Computed values

[r²SCAN on HSE06 geometries] monoclinic HfO2 (space group P21/c), C on the O site neighboring Sc on the Hf site (C_O–Sc_Hf), charge +1, spin 1, on the O site with 3 Hf at a mean 2.08 Å, about C1 symmetry, nucleus: O with 4 Hf at 2.16 to 2.29 Å, 2.65 Å from the atom with the most spin (remark: the ground state is unsure; in a test radical the isotropic part was over 25% off the all-electron value): isotropic ¹⁷O hyperfine constant A_iso = -5.49 MHz, anisotropic ¹⁷O hyperfine coupling constant b (A∥ = a + 2b) = -2.11 MHz
[HSE06] HfZrO4 (space group Pc), La on the Zr site neighboring W on the Hf site (La_Zr–W_Hf), polar orthorhombic phase, Hf and Zr in alternate (001) planes, charge -1, spin 1, about C1 symmetry, nucleus: O with 1 W at 2.10 Å, 2 Zr at 2.15 to 2.32 Å and 1 Hf at 2.21 Å, 2.1 Å from the atom with the most spin: isotropic ¹⁷O hyperfine constant A_iso = 1.20 MHz, anisotropic ¹⁷O hyperfine coupling constant b (A∥ = a + 2b) = 1.87 MHz, ¹⁷O quadrupole coupling constant = -1.64 MHz, quadrupolar asymmetry parameter ηQ = 0.87, Voronoi atomic spin population ρ = 0.058 electrons, PAW-sphere p spin population of the atom = 0.012 electrons
[HSE06] α-Al2O3 (space group R-3c), Zr on Al's site next to interstitial H, charge +1, spin 1/2, about C1 symmetry, nucleus: O with 4 Al at 1.88 to 2.00 Å and 1 H at 2.12 Å, 2.12 Å from the atom with the most spin (remark: this charge is never the stable one): isotropic ¹⁷O hyperfine constant A_iso = -18.1 MHz, anisotropic ¹⁷O hyperfine coupling constant b (A∥ = a + 2b) = -6.17 MHz, ¹⁷O quadrupole coupling constant = 2.23 MHz, quadrupolar asymmetry parameter ηQ = 0.49, Voronoi atomic spin population ρ = 0.033 electrons, local s-channel spin population (PAW-sphere projection) = 0.002 electrons